Computed values

Calculations on K2In2RuO6 [#12] with r2SCAN yield a first-neighbor distance r(Ru–O) of 2.02 Å, a first-neighbor distance r(In–O) of 2.18 Å and a first-neighbor distance r(K–O) of 2.70 Å.
Calculations on K4SnBr6 [#167] with r2SCAN+rVV10 yield an electron band mass of 3.50 m_e.
With r2SCAN, we obtain for YRuB [P-6m2] an imaginary part of the interband dielectric function at 3 eV of 22 and an imaginary part of the interband dielectric function at 5 eV of 6.9.
With r2SCAN+rVV10, we obtain for P3N3Cl3F3 [#36] a single-crystal elastic constant C44 of 4.1 GPa, a single-crystal elastic constant C55 of 7.8 GPa and a single-crystal elastic constant C66 of 10.6 GPa.
Calculations on Li2PbSiS4 [#121] with r2SCAN shifted to the HSE06 gap + spin-orbit coupling yield a calculated energy difference ΔE (absorption onset minus band gap) of 0.08 eV, an energy at which direct absorption first reaches 10 per micrometre of 2.70 eV, a 589 nm absorption coefficient due to k-conserving transitions of 0.00 per μm and an ideal PCE at 0.5 μm absorber thickness (direct transitions only) of 16.9 %.
Calculations on BiAuIn4Se8 [#160] with r2SCAN+rVV10 yield a shear elastic modulus of 13.7 GPa, a Young modulus of 38.4 GPa, a Poisson ratio (ν) of 0.40, a mass per unit volume of 6.59 g/cm³, a bulk modulus B of 63.0 GPa and a universal anisotropic index of 2.3.
With r2SCAN, we obtain for La2AlGe2 [C2/m] a density of states at the Fermi level of 0.31 per eV per atom.
Calculations on CsBiIn2Cl6 [#146] with HSE06 yield a calculated electronic band gap of 3.50 eV.